Calculated properties

| Compound | Symmetry | Functional | Result |
|---|---|---|---|
| orthorhombic Al5Sc3 | Cmcm, orthorhombic | DFT (r2SCAN) | permittivity at 633 nm (ε1) -2.0; permittivity at 633 nm (ε2) 18 |
| tetragonal BaNiP2Rh | I-4m2, tetragonal | DFT (r2SCAN) | quadrupole coupling size (Ni) 7.55 MHz; highest NQR line (Ni) 3.77 MHz; field gradient Vzz (Rh) 2.14 ×10²¹ V/m²; field gradient's asymmetry (Rh) 0.00; field gradient Vzz (P) -0.38 ×10²¹ V/m²; field gradient's asymmetry (P) 0.40 |
| RaGd2F8 | C2/m | DFT (r2SCAN) | nearest neighbours (Gd–F) 2.29 Å; nearest neighbours (Ra–F) 2.80 Å |
| triclinic O24P7V4 | P-1, triclinic | r2SCAN+U | electrons per atom (filled shells, V 3d) 3.0; band centre from the valence band top (filled shells, V 3d) -2.90 eV; electrons per atom (filled shells, P 3p) 1.0; band centre from the valence band top (filled shells, P 3p) -7.14 eV; electrons per atom (filled shells, O 2p) 5.0; band centre from the valence band top (filled shells, O 2p) -4.80 eV |
| Ba3Pd2Sn7 | Cmmm | DFT (r2SCAN) | reflectance (450 nm) 49 %; reflectance (550 nm) 52 %; reflectance (633 nm) 57 %; reflectance (650 nm) 57 % |
| orthorhombic Ir2ZnZr2 | Immm, orthorhombic | DFT (r2SCAN) | mean Bader charge (Zr) 1.67 e; mean Bader charge (Ir) -1.75 e; mean Bader charge (Zn) 0.16 e |
| cubic CaF6Fr2Na | Fm-3m, cubic | DFT (r2SCAN) | volume 18.7 Å³ per atom |
| orthorhombic IrOY3 | Cmcm, orthorhombic | DFT (r2SCAN) | electrons per atom (filled shells, Y 4d) 1.9; band centre from the Fermi level (filled shells, Y 4d) -2.38 eV; electrons per atom (filled shells, Ir 5d) 8.1; band centre from the Fermi level (filled shells, Ir 5d) -2.71 eV; electrons per atom (filled shells, O 2p) 4.9; band centre from the Fermi level (filled shells, O 2p) -5.52 eV |
| tetragonal Au2PtY | I-4m2, tetragonal | DFT (r2SCAN) | interband ε2 (0.5 eV) 9.9; interband ε2 (0.75 eV) 16; interband ε2 (1 eV) 15; interband ε2 (1.25 eV) 20; interband ε2 (1.5 eV) 23; interband ε2 (2 eV) 24 |
| TaMoPt6 | Pmm2 | DFT (r2SCAN) | absorption of a small sphere in water (400 to 700 nm) 7.8 μm²/μm³; absorption of a small sphere in water (700 to 1350 nm) 3.2 μm²/μm³ |
| tetragonal BLaNPt | P4/nmm, tetragonal | DFT (r2SCAN) | quadrupole coupling size (B) 1.66 MHz; highest NQR line (B) 0.831 MHz; field gradient Vzz (N) -1.48 ×10²¹ V/m²; field gradient's asymmetry (N) 0.00; quadrupole coupling size (N) 0.729 MHz; highest NQR line (N) 0.547 MHz |
| monoclinic CuNbV | P21/m, monoclinic | DFT (r2SCAN) | field gradient Vzz (Nb) 7.79 ×10²¹ V/m²; field gradient's asymmetry (Nb) 0.62; quadrupole coupling size (Nb) 60.3 MHz; highest NQR line (Nb) 9.73 MHz; field gradient Vzz (V) 2.35 ×10²¹ V/m²; field gradient's asymmetry (V) 0.24 |
| orthorhombic F2K5O4Rh | Amm2, orthorhombic | DFT (r2SCAN) | hole mass (along c) 9.4 m_e; hole mass (along b) 12 m_e; hole mass (along a) 16 m_e |
| tetragonal B2GeRu5Sc2 | P4/mbm, tetragonal | DFT (r2SCAN) | energy of formation -0.64 eV per atom |
| monoclinic AlGa2MnS6 | C2/c, monoclinic | r2SCAN shifted to the HSE06 gap | refractive index at 589 nm (at 38° from c) 2.64; refractive index at 589 nm (along b) 2.84; refractive index at 589 nm (at 30° from a) 3.25 |
| C14H12N6S2 | P-1 | r2SCAN+rVV10 shifted to the HSE06 gap | refractive index at long wavelengths 1.94; electronic permittivity 3.77; refractive index at 589 nm 2.06; birefringence at long wavelengths 0.446; birefringence at 589 nm 0.625; Abbe number 8.0 |
| orthorhombic platinum(II) sulfate | I222, orthorhombic | r2SCAN+rVV10 | volume 13.3 Å³ per atom |
| triclinic O13V7 | P1, triclinic | r2SCAN+U | magnetisation 0.52 T |
| orthorhombic As2CrRb2 | Ibam, orthorhombic | r2SCAN+rVV10 | nearest neighbours (Cr–As) 2.41 Å; nearest neighbours (Rb–As) 3.49 Å |
| monoclinic CuF6K | C2/m, monoclinic | r2SCAN shifted to the HSE06 gap | refractive index at long wavelengths 1.99; electronic permittivity 3.95; refractive index at 589 nm 2.24; birefringence at long wavelengths 0.115; birefringence at 589 nm 0.186; onset of direct absorption at 1 per μm 2.72 eV |
| tetragonal Ni5WZn4 | P4/mmm, tetragonal | DFT (r2SCAN) | field gradient Vzz (W) 4.06 ×10²¹ V/m²; field gradient's asymmetry (W) 0.00 |
| CaIr2Al9 | P6/mmm | DFT (r2SCAN) | volume 18.7 Å³ per atom |
| trigonal La3Ni2P4Ru2 | P-3m1, trigonal | DFT (r2SCAN) | wavelength (dip in reflectance) 690 nm; reflectance (dip in reflectance) 39 % |
| tetragonal Co3La2NiSi4 | P-4m2, tetragonal | DFT (r2SCAN) | energy of formation -0.69 eV per atom |
| hexagonal GaHf2N | P63/mmc, hexagonal | DFT (r2SCAN) | field gradient Vzz (Hf) 5.64 ×10²¹ V/m²; field gradient's asymmetry (Hf) 0.00; quadrupole coupling size (Hf) 459 MHz; highest NQR line (Hf) 98.4 MHz; field gradient Vzz (Ga) -14.7 ×10²¹ V/m²; field gradient's asymmetry (Ga) 0.00 |
| TlPbSeCl | R3m | r2SCAN+rVV10 | volume 30.7 Å³ per atom |
| cubic AlCr4Te8 | F-43m, cubic | r2SCAN+rVV10 | log moment slope with log volume 0.59; hydrostatic bulk modulus 43.8 GPa |
| monoclinic AcBeN3Th | P21/m, monoclinic | DFT (r2SCAN) | distance to the next valence band 0.00 eV |
| Ir3PtGe4 | Pm | DFT (r2SCAN) | bulk modulus 184 GPa |
| rhombohedral Nb3Pt2Ti3 | R32, rhombohedral | DFT (r2SCAN) | shear modulus 97.8 GPa; Young's modulus 252 GPa; Poisson ratio 0.29; density 10.2 g/cm³; hydrostatic bulk modulus 197 GPa; universal anisotropy index 0.27 |
| Ag2SnF7 | C2/c | DFT (r2SCAN) | energy above hull 28 meV/atom; cohesive energy 3.48 eV/atom; density 5.76 g/cm³; formation energy with spin-orbit coupling -1.967 eV/atom |
| rhombohedral Br12OsY7 | R-3, rhombohedral | r2SCAN+rVV10 | calculated band gap 0.00 eV |